First-principles data

Formula  Symmetry  System  Method  Result
Pt3TeSe3  R3m  spin-orbit: if heavy  the Boltzmann equation for a metal (r2SCAN, scaled by Ziman's formula, with PBEsol's spin-orbit correction)  phonon-limited resistivity at 77 K from the Ziman formula (r2SCAN, including any spin-orbit correction) 5.12 μΩ·cm
pyrite-type MgTe2  Pa-3  temperature: 600, bands: hse06, doping: 21  Boltzmann transport at a constant relaxation time (r2SCAN's bands fitted to HSE06's, with spin-orbit coupling)  n-type Seebeck coefficient S (CRTA, n = 10²¹ cm⁻³, T = 600 K) -113 uV/K; conductivity effective mass m*c at 600 K for an electron concentration of 10²¹ cm⁻³ 1.47 m_0; complexity factor Nv*K* for n-type doping of 10²¹ carriers/cm³ at 600 K 1.7; n-type PF_max (600 K, τ = 10 fs) 30.0 μW/(cm K²); maximum n-type power factor along the best axis at 600 K (τ = 10 fs) 30.0 μW/(cm K²); n-type power factor anisotropy at 600 K (best-axis peak over worst-axis value at the same doping) 1.0
chalcopyrite GaAlAs2  I-42d  -  HSEsol  electronic dielectric constant 9.39; lowest Γ-point optical vibrational wavenumber 89 cm⁻¹; highest zone-centre vibrational frequency including the LO shift 386 cm⁻¹
Ta3Ru(1 1 4)  P4/mmm, #123  -  DFT-r2SCAN  workfunction 3.87 eV